First-principles data

Calculations on the (11-20) LiBSe2 surface [P3m1, trigonal] (8.8 Å slab) with PBE+D3(BJ) (remark: doubtful: it includes the strain energy of another functional's geometry) yield a surface energy σ of -0.19 J/m2.

Measurements on Co (phase not stated) find a work function of 5 eV (typical literature value). Calculations on the (001) surface of Co [Fd-3m] (7.6 Å film) with PBE yield a WF of 4.39 eV.

Calculations on V_N⁰ in Ge2N2O [Cmc2_1, orthorhombic] (supercell of 30 atoms) with PBE yield a total magnetization of the cell of 0.999 μB and a largest local magnetic moment (spin contribution) of 0.172 μB.

Calculations on Se_I (next to 2 I) in SbI3Cl8 [P-1, triclinic] (Se doping level: 16.7%) with PBE+D3(BJ) yield a ⟨dNN⟩ (dopant site, 2-fold coordination) of 2.502 Å and a relative change in mean atomic volume of 0.597 %.

With optB88-vdW, we obtain for a two-dimensional structure of WVS4 [Pmmn, orthorhombic] (1-layer slab) an E_f of -1.01 eV atom⁻¹.

Calculations on LiMgCo12P8 [P-6m2, hexagonal] with PET-OMat-S (machine-learned potential) yield an E_f of -0.66 eV atom⁻¹.

Calculations on Ni2AlAs [Pmn2_1, orthorhombic] with PBE yield a calculated electronic band gap of 0.00 eV.

Calculations on the (010) ZrTiC2 surface [Pmmn, orthorhombic] (9.1 Å slab) with PBE yield a surface energy σ of 1.51 J/m2.

With PBEsol, we obtain for the (100) RuIrO4 surface [P-42_1m, tetragonal] (8.9 Å slab) a surface energy σ of 2.05 J/m2.

In experiments on CaSnO3 (GdFeO3-type perovskite, Pnma), the bulk modulus is 163 GPa (isothermal, from high-pressure compression). With MACE-MPA-0 (machine-learned potential), we obtain for cubic perovskite calcium stannate [Pm-3m, cubic] a bulk modulus of 150 GPa.

With PBE, we obtain for Cu substituting for Cd (site 1 of 2) in MgCd2ZnO4 [P3m1] (1 in 8) a unit-cell parameter a of 3.414 Å, a unit-cell parameter c of 11.30 Å, a ⟨dNN⟩ (dopant site, 4-fold coordination) of 2.005 Å and a relative change in mean atomic volume of -2.259 %.

Calculations on Bi_Hg in CdHgZn2Se2S2 [Pm, monoclinic] (1 out of 4) with r²SCAN (remark: doubtful) yield a substitutional energy of 1.34 eV.